Simulation summary

Crystal  Symmetry  Theory  Computed VBM–CBM gap [eV]
Cd3BeTe4  I-42m  DFT-HSE06  2.00